Computed values

- Ag-Au-Cu-Sn compound AgAuCuSn [P2₁/m], (0 0 1) surface, thickness t = 10.4 Å: HSE06 (remark: doubtful: it includes the strain energy of another functional's geometry) surface formation energy 0.6 J m-2
- tungsten molybdenum germanide (WMoGe₂) [P6̄m2], (112̄0) surface, thickness t = 7.9 Å: r²SCAN surface formation energy 2.1 J m-2
- Au-Al compound Au₄Al [Cmmm], (0 1 0) surface, thickness t = 19.5 Å: r²SCAN surface formation energy 1.0 J m-2
- Mo2C [P-31m], (10-10) surface, 4.5 Å film: r²SCAN+SOC (remark: doubtful: it includes the strain energy of another functional's geometry) surface formation energy 3.2 J m-2
- barium cobalt nickel phosphide (BaCoNiP₂) [I4̄m2], (1 0 0) surface, thickness t = 7.6 Å: MACE-MPA-0 (machine-learned potential) surface formation energy 0.9 J m-2
- titanium cobalt silicide (TiCo₂Si) [Fm3̄m], (1 1 0) surface, thickness t = 4.0 Å: PET-OMat-S (machine-learned potential) surface formation energy 1.8 J m-2
- cadmium metastannate [R3c], (112̄0) surface, thickness t = 8.3 Å: HISS+SOC (remark: doubtful: it includes the strain energy of another functional's geometry) surface formation energy 1.4 J m-2
- Ag2GeS2Te [Imm2], (100) surface, 4.1 Å film: optB88-vdW (remark: doubtful: it includes the strain energy of another functional's geometry) surface formation energy 0.4 J m-2
- manganese cobalt germanide (MnCoGe) [P6₃/mmc], (101̄0) surface, thickness t = 13.9 Å: PBEsol surface formation energy 2.2 J m-2
- barium calcium arsenide (BaCaAs₂) [P6̄m2], (112̄0) surface, thickness t = 7.1 Å: PET-OMat-S+D3(BJ) (machine-learned potential) surface formation energy 0.8 J m-2
- barium magnesium fluoride (Ba₂MgF₆) [P3̄m1], (101̄0) surface, thickness t = 9.9 Å: r²SCAN surface formation energy 0.7 J m-2
- Rb2MgZn2Se4 [C2/m], (010) surface, 8.0 Å film: HSE06 surface formation energy 0.4 J m-2
- Mo-Pt compound MoPt₃ [I4/mmm], (1 0 0) surface, thickness t = 5.8 Å: PET-MAD-S 1.6 (machine-learned potential) surface formation energy 2.6 J m-2
- YPt2Al [R-3m], (11-20) surface, 4.3 Å film: SevenNet-l3i5 (machine-learned potential) surface formation energy 1.2 J m-2
- Cs2AgAuCl2Br4 [I4/mmm], (100) surface, 11.3 Å film: PET-OMat-S+D3(BJ) (machine-learned potential) surface formation energy 0.2 J m-2
- Rh-Pt compound Rh₅Pt [P4/mmm], (1 1 0) surface, thickness t = 3.8 Å: PET-OMAD-S (machine-learned potential) surface formation energy 2.5 J m-2
- YTaN2O [Pnma], (100) surface, 11.4 Å film: SevenNet-l3i5 (machine-learned potential) surface formation energy 1.3 J m-2
- Ir-Pt-Al compound Ir₃PtAl₄ [P4/mmm], (1 1 0) surface, thickness t = 4.1 Å: PBEsol surface formation energy 2.4 J m-2
- Pb₅Se₃Te₂ [Immm], (0 1 0) surface, thickness t = 6.3 Å: r²SCAN+rVV10+SOC (remark: doubtful: it includes the strain energy of another functional's geometry) surface formation energy 0.2 J m-2
- calcium rhodium fluoride (Ca₂RhF₈) [C2/m], (0 0 1) surface, thickness t = 4.2 Å: HSE06 surface formation energy 0.3 J m-2
- V-Cr compound V₅Cr₄ [I4/mmm], (1 1 0) surface, thickness t = 6.1 Å: HSE06 (remark: doubtful: it includes the strain energy of another functional's geometry) surface formation energy 3.2 J m-2
- scandium indium selenide (Sc₂InSe) [P6₃/mmc], (112̄0) surface, thickness t = 9.1 Å: PBEsol surface formation energy 1.1 J m-2
- Ba-Hf-Au-Ga compound BaHfAu₂Ga₂ [P6̄m2], (112̄0) surface, thickness t = 4.4 Å: PBEsol surface formation energy 1.2 J m-2
- Ta-Pd compound Ta₅Pd [Cmmm], (1 0 0) surface, thickness t = 9.2 Å: PBEsol surface formation energy 2.5 J m-2
- Hf-Au-Cu-Al compound Hf₃Au₂CuAl₃ [P6̄2m], (101̄0) surface, thickness t = 5.8 Å: HSE06 (remark: doubtful: it includes the strain energy of another functional's geometry) surface formation energy 2.1 J m-2
- Pd-Au-Bi compound Pd₂AuBi [Fm3̄m], (1 1 0) surface, thickness t = 4.6 Å: r²SCAN surface formation energy 0.8 J m-2
- Ca2YZn3 [P4/mmm], (110) surface, 10.1 Å film: HSE06 (remark: doubtful: it includes the strain energy of another functional's geometry) surface formation energy 0.8 J m-2
- Hg₃SeTe₂ [Imm2], (0 1 0) surface, thickness t = 20.3 Å: HSE06 (remark: doubtful: it includes the strain energy of another functional's geometry) surface formation energy 0.1 J m-2
- Mo6Cr7 [R-3m], (10-11) surface, 8.2 Å film: PBEsol surface formation energy 3.4 J m-2
- Ni₅GeAs₂ [Immm], (0 0 1) surface, thickness t = 16.8 Å: r²SCAN surface formation energy 1.1 J m-2
- calcium zinc aluminum germanide (Ca₃ZnAl₃Ge₂) [P6̄2m], (101̄0) surface, thickness t = 6.0 Å: r²SCAN surface formation energy 1.1 J m-2
- strontium selenate [I4₁/a], (0 0 1) surface, thickness t = 12.1 Å: MACE-MPA-0 (machine-learned potential) surface formation energy 0.4 J m-2